Calculated properties

Co4V3TiSi4 (space group Pm, no. 6) was studied in r2SCAN meta-GGA, where its calculated electronic band gap equals 0.00 eV. the (110) NaCl-type thallium iodide surface (7.6 Å film) was studied in DFT (PBE), where its electron affinity χ equals 3.33 eV. Experiment gives TlI (Cmcm) an electron affinity of 3 eV. Within MACE-MPA-0 (machine-learned potential), the (010) ordered Ta0.5Nb0.5P surface (space group Pmm2, no. 25) (14.9 Å film) is found to have a specific surface energy of 2.36 J/m^2. MnAu2 (space group I4/mmm) was studied in DFT (PBEsol), where its cell length a equals 3.345 Å, its c lattice constant equals 8.698 Å, its density ρ equals 15.32 g/cm³, its average nearest-neighbor distance equals 2.746 Å and its minimum nearest-neighbour distance equals 2.746 Å. Measurements on MnAu2 (I4/mmm) find a = 3.37, c = 8.78 Å (MoSi2 type) and a density of 15.33 g/cm³ (body-centred tetragonal, powder, Debye-Scherrer X-ray diffraction). Within r2SCAN+D4, a free-standing 2D crystal of bismuth telluride (space group R-3m, no. 166) (3 layers) is found to have an electron affinity χ of 4.39 eV. In the lab, Bi2Te3 (R-3m) shows an electron affinity of 5.2 eV. Within DFT (PBEsol), Mo2WTaN4 (space group P3m1, no. 156) is found to have a cell length a of 2.990 Å and a c lattice constant of 12.30 Å. the (0001) HfCu2P2 surface (space group P-3m1, no. 164) (12.1 Å film) was studied in RPBE (remark: doubtful: it includes the strain energy of another functional's geometry), where its specific surface energy equals 0.62 J/m^2. the (010) FeB-type titanium monosilicide surface (space group Pnma, no. 62) (3.6 Å film) was studied in DFT-LDA (remark: doubtful: it includes the strain energy of another functional's geometry), where its specific surface energy equals 2.30 J/m^2. Within DFT (PBE), Al2NiPt (space group Pmn2_1, no. 31) is found to have an E_f of -0.74 eV atom⁻¹. Within LAK, a S dopant on a N site in Mo3CrC2N2 (space group P-3m1, no. 164) (1 in 8) (remark: doubtful: it includes the strain energy of another functional's geometry) is found to have a ΔE_sub of 1.56 eV. Within B3LYP, PbBaS2O6 (space group P2_1/m, no. 11) is found to have a calculated electronic band gap of 5.29 eV. Within PET-MAD-S 1.6 (machine-learned potential), the (001) C49 titanium disilicide surface (3.6 Å film) is found to have a specific surface energy of 1.76 J/m^2.